Computed values

hydroxylated α-Al2O3(0001), with 15.3 bridging OH per nm², after replacing 10.2 OH per nm² by F, removal of one surface atom as AlF3(g), 1.37 nm² cell by HSE06//r²SCAN+rVV10 (remark: not checked against measurements; an upper bound) -> ΔE_removal at the most favorable site found, with any ligands drawn from the surface 3.72 eV
H-adsorbed Al(110) (θ = 17.8 H/nm², initially adsorbate-free surface), removal of one surface atom as Al(g), lateral cell area of 0.90 nm² by rev-vdW-DF2//r²SCAN+rVV10 (remark: not checked against measurements; a rebuilt layer, which a real surface needn't reach; an upper bound) -> ΔE_removal at the most favorable site found, with any ligands drawn from the surface 3.69 eV
AlN(10-10), with one F on each top Al and one H on each top N, after replacing 1.1 N per nm² by 3 F each, removal of one surface atom as AlF3(g), 0.93 nm² cell by HSE06//r²SCAN+rVV10 (remark: not checked against measurements; a rebuilt layer, which a real surface needn't reach; an upper bound) -> ΔE_removal at the most favorable site found, with any ligands drawn from the surface 1.44 eV
partially I-substituted Ge(111):H (one H per top Ge atom, 4.8 H nm⁻² exchanged for I), removal of one surface atom as GeI(g), lateral cell area of 1.25 nm² by RPBE//r²SCAN+rVV10 (remark: not checked against measurements; an upper bound) -> ΔE_removal at the most favorable site found, with any ligands drawn from the surface 2.63 eV
HF-adsorbed a-HfO2 (7.5 HF/nm², initially bare surface), removal of one surface atom as H2O(g), lateral cell area of 1.20 nm² by r²SCAN+rVV10 (remark: not checked against measurements; a rebuilt layer, which a real surface needn't reach; an upper bound; one patch of a glass that a learned potential made) -> ΔE_removal at the most favorable site found, with any ligands drawn from the surface 1.33 eV
Cl-adsorbed Cu(110) (θ = 1.4 Cl/nm², initially adsorbate-free surface), removal of one surface atom as Cu(g), lateral cell area of 0.72 nm² by r²SCAN+rVV10 (remark: not checked against measurements; an upper bound) -> ΔE_removal at the most favorable site found, with any ligands drawn from the surface 4.53 eV
H-adsorbed Ni(100) (θ = 4.2 H/nm², initially adsorbate-free surface), removal of one surface atom as Ni(g), lateral cell area of 0.96 nm² by RPBE//r²SCAN+rVV10 (remark: not checked against measurements; a rebuilt layer, which a real surface needn't reach; an upper bound; its electronic state is in doubt) -> ΔE_removal at the most favorable site found, with any ligands drawn from the surface 4.99 eV
bare 2×1-reconstructed diamond(100), dimers symmetric, following hydrogen adsorption to 15.8 × 10¹⁴ cm⁻², removal of one surface atom as CH(g), lateral cell area of 1.01 nm² by rev-vdW-DF2//r²SCAN+rVV10 (remark: not checked against measurements; an upper bound; r2SCAN+rVV10's magnetism here may be an artefact) -> ΔE_removal at the most favorable site found, with any ligands drawn from the surface 10.80 eV
TiN(111), with a full layer of O in the places of the next N, after adsorbing 19.4 F per nm², removal of one surface atom as TiF3(g), lateral cell area of 0.93 nm² by r²SCAN+rVV10 (remark: not checked against measurements; a rebuilt layer, which a real surface needn't reach; an upper bound) -> ΔE_removal at the most favorable site found, with any ligands drawn from the surface 3.45 eV
initially clean Si(100)-p(2×2) with buckled dimers after adsorption of 6.8 Br atoms per nm², removal of one surface atom as SiBr2(g), lateral cell area of 1.18 nm² by HSE06//r²SCAN+rVV10 (remark: not checked against measurements; an upper bound) -> ΔE_removal at the most favorable site found, with any ligands drawn from the surface 5.05 eV
HBr-adsorbed a-InGaZnO4 (12.0 HBr/nm², initially bare surface), removal of one surface atom as H2O(g), lateral cell area of 1.16 nm² by RPBE//r²SCAN+rVV10 (remark: not checked against measurements; a rebuilt layer, which a real surface needn't reach; an upper bound; one patch of a glass that a learned potential made) -> ΔE_removal at the most favorable site found, with any ligands drawn from the surface 0.15 eV
initially bare Si0.5Ge0.5(100), with buckled dimers (p(2×2)), after adsorbing 16.3 F per nm², removal of one surface atom as GeF(g), lateral cell area of 1.23 nm² by rev-vdW-DF2//r²SCAN+rVV10 (remark: not checked against measurements; a rebuilt layer, which a real surface needn't reach; an upper bound; one random arrangement of the alloy) -> ΔE_removal at the most favorable site found, with any ligands drawn from the surface 2.99 eV
fluorinated wurtzite ZnO(0001), with 5.6 bridging F per nm², after adsorbing 3.7 HF per nm², removal of one surface atom as H2O(g), 1.08 nm² cell by HSE06//r²SCAN+rVV10 (remark: not checked against measurements; a rebuilt layer, which a real surface needn't reach; an upper bound; the polar slab has an unscreened field) -> ΔE_removal at the most favorable site found, with any ligands drawn from the surface 1.90 eV
F-covered InP(110) at a coverage of 16.3 F atoms/nm², starting from the clean surface, removal of one surface atom as InF3(g), lateral cell area of 1.47 nm² by RPBE//r²SCAN+rVV10 (remark: not checked against measurements; a rebuilt layer, which a real surface needn't reach; an upper bound) -> ΔE_removal at the most favorable site found, with any ligands drawn from the surface 1.88 eV
bixbyite-type In2O3(111) with 10.1 HBr per nm² adsorbed on the clean surface, removal of one surface atom as InBr3(g), lateral cell area of 1.78 nm² by RPBE//r²SCAN+rVV10 (remark: not checked against measurements; a rebuilt layer, which a real surface needn't reach; an upper bound) -> ΔE_removal at the most favorable site found, with any ligands drawn from the surface -0.06 eV
O-adsorbed Rh(100) (θ = 20.9 O/nm², initially adsorbate-free surface), removal of one surface atom as RhO2(g), lateral cell area of 1.15 nm² by r²SCAN+rVV10 (remark: not checked against measurements; a rebuilt layer, which a real surface needn't reach; an upper bound; its electronic state is in doubt; r2SCAN+rVV10's magnetism here may be an artefact; this coverage is unstable against its neighbours, or a lower structure was missed) -> ΔE_removal at the most favorable site found, with any ligands drawn from the surface 6.99 eV
Cl-covered GaAs(110) at a coverage of 5.9 Cl atoms/nm², starting from the clean surface, removal of one surface atom as GaCl(g), lateral cell area of 1.35 nm² by r²SCAN+rVV10 (remark: not checked against measurements; a rebuilt layer, which a real surface needn't reach; an upper bound) -> ΔE_removal at the most favorable site found, with any ligands drawn from the surface 2.66 eV
initially bare Ag(100), after adsorbing 9.0 Cl per nm², removal of one surface atom as AgCl(g), 1.33 nm² cell by RPBE//r²SCAN+rVV10 (remark: not checked against measurements; a rebuilt layer, which a real surface needn't reach; an upper bound) -> ΔE_removal at the most favorable site found, with any ligands drawn from the surface 0.87 eV
surface formed by adsorbing 7.1 Cl per nm² on clean NiSi(010) (Miller indices in the Pnma cell whose shortest axis is b), removal of one surface atom as Ni(g), lateral cell area of 1.13 nm² by RPBE//r²SCAN+rVV10 (remark: not checked against measurements; a rebuilt layer, which a real surface needn't reach; an upper bound; the starting surface has a lower form) -> ΔE_removal at the most favorable site found, with any ligands drawn from the surface 4.86 eV
rearranged form of fluorinated rutile TiO2(110), with terminal F and bridging F, after adsorbing 1.7 HF per nm², removal of one surface atom as H2O(g), 1.15 nm² cell by RPBE//r²SCAN+rVV10 (remark: not checked against measurements; a rebuilt layer, which a real surface needn't reach; an upper bound; sensitive to the slab's thickness) -> ΔE_removal at the most favorable site found, with any ligands drawn from the surface 0.93 eV
I-adsorbed Pt(111) (θ = 5.0 I/nm², initially adsorbate-free surface), removal of one surface atom as PtI4(g), lateral cell area of 0.80 nm² by r²SCAN+rVV10 (remark: not checked against measurements; an upper bound; r2SCAN+rVV10's magnetism here may be an artefact) -> ΔE_removal at the most favorable site found, with any ligands drawn from the surface 9.12 eV
GaN(0001), with NH2 on three in four of the top Ga atoms and NH3 on the rest, after replacing 5.7 NH2 per nm² by F, removal of one surface atom as GaF3(g), 1.05 nm² cell by RPBE//r²SCAN+rVV10 (remark: not checked against measurements; an upper bound; the polar slab has an unscreened field) -> ΔE_removal at the most favorable site found, with any ligands drawn from the surface 6.14 eV
initially bare NiAl(110), after adsorbing 8.7 N per nm², removal of one surface atom as Ni(g), 0.92 nm² cell by r²SCAN+rVV10 (remark: not checked against measurements; a rebuilt layer, which a real surface needn't reach; an upper bound; r2SCAN+rVV10's magnetism here may be an artefact; this coverage is unstable against its neighbours, or a lower structure was missed) -> ΔE_removal at the most favorable site found, with any ligands drawn from the surface 4.72 eV
rearranged form of amorphous Si3N4 with F and NH, after replacing 2.6 N per nm² by 3 F each, removal of one surface atom as SiF4(g), lateral cell area of 1.16 nm² by rev-vdW-DF2//r²SCAN+rVV10 (remark: not checked against measurements; a rebuilt layer, which a real surface needn't reach; an upper bound; one patch of a glass that a learned potential made) -> ΔE_removal at the most favorable site found, with any ligands drawn from the surface 3.15 eV
Mo(110) with 3.6 F atoms per nm² coadsorbed with a pre-existing (2×1) half monolayer of O in three-fold hollow sites, removal of one surface atom as MoO2F2(g), lateral cell area of 1.12 nm² by rev-vdW-DF2//r²SCAN+rVV10 (remark: not checked against measurements; an upper bound) -> ΔE_removal at the most favorable site found, with any ligands drawn from the surface 6.73 eV